| crystal | symmetry | functional | refractive index along the b axis at 589 nm | principal refractive index at 589 nm (23° from a) | refractive index (589 nm, 12° from c) |
|---|---|---|---|---|---|
| KSbO2 | C2/c, #15 | r2SCAN shifted to the HSE06 gap | 1.88 | 1.98 | 2.08 |